Computed values

1. In6N5P in P3m1, -1.6% biaxial strain in the (0001) plane: GFN1-xTB (tight binding) volume 18 A^3/atom
2. CoNiTi<sub>2</sub>O<sub>6</sub> in No. 146, shear strain of +2.25% between the [1-100] and [11-20] directions: MACE-MPA-0 (machine-learned potential) energy relative to the unstrained structure 1.278 meV/atom, stress in shear 1.731 GPa
3. GeBiSbTe4 in R-3m, +1% uniaxial deformation along [1-100]: r2SCAN+rVV10 computed direct band gap 0.478 eV; vs measured: unstrained GeBiSbTe4 (trigonal, R-3m): band gap 0.2 eV
4. HfGeSi2O8 in C2: DFT-PBE m<sub>e</sub>* 0.63 m₀
5. NaHg<sub>3</sub> in No. 221: AM05 density of states N(E) averaged over approximately E<sub>F</sub> ± 0.2 eV 0.287 states/eV per atom, VRH Poisson's ratio 0.361, polycrystalline longitudinal sound velocity 2.817 km s⁻¹, transverse elastic wave velocity in the polycrystal 1.312 km s⁻¹, Debye temperature from elastic constants 161.8 K
6. PbSi<sub>2</sub>N<sub>4</sub> in No. 122: DFT-PBE Hill shear modulus 80.64 GPa, Young's modulus E in the Hill approximation 208.8 GPa, stiffness matrix element C11 278.8 GPa, stiffness matrix element C12 124.2 GPa, stiffness matrix element C13 142.6 GPa
7. HfZrTaN<sub>3</sub> in No. 164: DFT-PBE density of states N(E) averaged over approximately E<sub>F</sub> ± 0.4 eV 0.372 states/eV per atom
8. GdPt<sub>4</sub>In in No. 216, +0.75% biaxial strain parallel to (001): DFT-PBEsol theoretical density 16.11 g/cm3, mean distance to the closest neighbouring atom 2.810 angstrom, shortest Gd–neighbor distance in the first coordination shell 3.116 angstrom, distance from Gd to its farthest first-shell neighbor 3.278 angstrom, strain along the (001) plane normal -0.905 %
9. FeCo<sub>6</sub>Pt<sub>7</sub> in No. 123, P = 2.5 GPa: DFT-PBE lattice parameter a 2.691 angstrom, cell length c 26.02 angstrom, theoretical density 15.64 g/cm3, mean distance to the closest neighbouring atom 2.658 angstrom, shortest Pt–neighbor distance in the first coordination shell 2.654 angstrom, distance from Pt to its farthest first-shell neighbor 2.691 angstrom
10. Cs<sub>2</sub>PbCuBr<sub>6</sub> in No. 225: PET-OMat-S (machine-learned potential) incompressibility 24 GPa
11. Cu2MgHfSe4 in P-3m1: PET-OMat-S (machine-learned potential) volume 24 A^3/atom
12. theta-aluminum(III) oxide, +0.8% biaxial strain parallel to (001): SCAN directional harmonic mean hole mass ⟨1/m<sub>h</sub>*⟩⁻¹ 3.760 m₀
13. HfZrTi2N4 in Pmmm, -0.8% biaxial strain in the (010) plane: DFT-PBE lattice parameter a 3.111 angstrom, length of lattice vector b 4.442 angstrom, cell length c 6.228 angstrom, theoretical density 8.134 g/cm3, mean distance to the closest neighbouring atom 2.189 angstrom, shortest N–neighbor distance in the first coordination shell 2.177 angstrom
14. MnNiP in No. 189, -3.6% biaxial strain parallel to (0001): revTPSS net magnetic moment μ 0.7 μB per atom
15. CdMnSSe in No. 160, +2% biaxial strain parallel to (0001): DFT-PBEsol density of states N(E) averaged over approximately E<sub>F</sub> ± 0.4 eV 0.137 states/eV per atom, max. atomic spin moment m<sub>s</sub> 4.176 Bohr magnetons, energy relative to the unstrained structure 5.374 meV/atom, average in-plane normal stress (+ tensile, − compressive) 2.258 GPa
16. Mn2Au in I4/mmm: DFT-PBE (remark: not the ground state) heat of formation 0.2 eV atom⁻¹
17. Ta<sub>2</sub>NbWCo<sub>12</sub> in No. 139, +1.6% biaxial strain parallel to (001): DFT-PBEsol volume 12 A^3/atom
18. In<sub>6</sub>GaSbAs<sub>6</sub> in No. 160: PET-OMat-S (machine-learned potential) Hill shear modulus 25.92 GPa, Young's modulus E in the Hill approximation 65.90 GPa, stiffness matrix element C11 88.11 GPa, stiffness matrix element C12 30.96 GPa, stiffness matrix element C13 25.00 GPa, stiffness matrix element C33 93.83 GPa
19. Sn<sub>3</sub>SSe<sub>5</sub> in No. 146: PBE+D3(BJ) volume 25 A^3/atom
20. TiNbCN in No. 160: DFT-PBE volume 10 A^3/atom
21. Zr<sub>3</sub>SiO<sub>8</sub> in No. 38, in the Zr<sub>3</sub>TiO<sub>8</sub> lattice: DFT-PBEsol computed bandgap energy 3.2 eV
22. Sn<sub>3</sub>Zn<sub>2</sub>O<sub>5</sub> in No. 166: MACE-MPA-0 (machine-learned potential) heat of formation -1.0 eV atom⁻¹
23. β-tritin tetranitride: DFT-PBE theoretical density 5.696 g/cm3, mean distance to the closest neighbouring atom 2.052 angstrom, lattice parameter a 8.941 angstrom, cell length c 3.471 angstrom, mean distance d<sub>avg</sub> of the 4 nearest atoms from the Sn site 2.060 angstrom; vs measured: Sn3N4 (γ, spinel, Fd-3m): density 7.42 g/cm³
24. HfS2 in P-3m1, on the lattice of HfSe2: r2SCAN+D3(BJ) wavenumber of the lowest-lying optical phonon at the Brillouin zone centre (negative if imaginary) 142.7 1/cm
25. CoTi in Pm-3m: AM05 (remark: not the ground state; doubtful) net magnetic moment μ 0.2 μB per atom
26. MgLi<sub>2</sub> in No. 227, +2% equibiaxial strain in (001), other strain components zero: DFT-r2SCAN wavenumber of the lowest-lying optical phonon at the Brillouin zone centre (negative if imaginary) 37.83 1/cm
27. MgZn<sub>4</sub>O<sub>5</sub> in No. 160: DFT-r2SCAN m<sub>e</sub>* 0.23 m₀
28. Pt<sub>2</sub>HfSi in No. 11: PET-OMat-S (machine-learned potential) (remark: doubtful: it relaxed to a cell whose proportions differ from the given one's by over 8%) wavenumber of the lowest-lying optical phonon at the Brillouin zone centre (negative if imaginary) 56.24 1/cm
29. HfZrSiGeTe<sub>8</sub>, isolated sheet, in the HfTiSiGeTe<sub>8</sub> lattice: DFT-PBEsol ionisation energy 4.5 eV
30. CdSnAl4O8 in F-43m: SevenNet-l3i5 (machine-learned potential) wavenumber of the lowest-lying optical phonon at the Brillouin zone centre (negative if imaginary) 130.4 1/cm
31. wurtzite BP in P63mc, +1.5% uniaxial strain along [11-20]: DFT-PBE lattice parameter a 3.205 angstrom, cell length c 5.300 angstrom, theoretical density 2.918 g/cm3, mean distance to the closest neighbouring atom 1.964 angstrom, shortest B–neighbor distance in the first coordination shell 1.964 angstrom, distance from B to its farthest first-shell neighbor 1.986 angstrom; vs measured: unstrained BP (cubic, F-43m): density 2.97 g/cm³ (theoretical density)
32. SnSSe, isolated sheet: DFT-HSE06 (remark: doubtful) ionisation energy 6.9 eV